First-principles data

Hf-Zr-Cu-Ga compound HfZrCu2Ga2 (space group P-6m2), 2 + 2 superlattice / PBEsol / near-Fermi-level density of states (DOS, window half-width ≈ 0.4 eV): 0.666 states/eV per atom / GH: 75.22 GPa / Hill-averaged Young's modulus: 190.8 GPa / ν_VRH: 0.269 / polycrystalline longitudinal sound velocity: 5.045 km s⁻¹ / speed of sound (shear waves, polycrystal): 2.838 km s⁻¹
Ni3Sb (nickel antimonide) (space group P63/mmc) / PBEsol / near-Fermi-level density of states (DOS, window half-width ≈ 0.4 eV): 0.799 states/eV per atom